Calculated properties

* Mg2Si2P3Sb [C2]: AM05 (remark: doubtful: it includes the strain energy of another functional's geometry) E_form -0.28 eV atom⁻¹
* ordered InP0.5Sb0.5 [C2/m]: LDA E_form -0.02 eV atom⁻¹
* RbKNaP [F-43m]: HSE06 E_form -0.21 eV atom⁻¹
* Ba3Sc2ZrS5O4 [P1]: r²SCAN E_form -2.69 eV atom⁻¹
* V-Mn-Ga compound VMnGa2 [F-43m]: RPA@PBEsol (remark: doubtful: it includes the strain energy of another functional's geometry) E_form -0.05 eV atom⁻¹
* InGa3S2Se4 [P1]: HSE06 E_form -0.70 eV atom⁻¹
* GaHCl [I4/mmm]: PET-MAD-S 1.6 (machine-learned potential) E_form -0.44 eV atom⁻¹
* In3AlGa2P5Bi [Cm]: PET-OMAD-S+D3(BJ) (machine-learned potential) E_form -0.17 eV atom⁻¹
* ordered GaP0.125As0.875 [R3m]: PET-OMat-S (machine-learned potential) E_form -0.34 eV atom⁻¹
* barium ruthenium silver carbide (Ba2RuAgC) [P4/mmm]: GGA-PBEsol E_form 0.16 eV atom⁻¹
* Ti-Zn compound Ti4Zn [I4/mmm]: GGA-PBEsol E_form -0.08 eV atom⁻¹
* Ir-Ni-Cu compound IrNiCu4 [P4/mmm]: SevenNet-l3i5 (machine-learned potential) E_form 0.07 eV atom⁻¹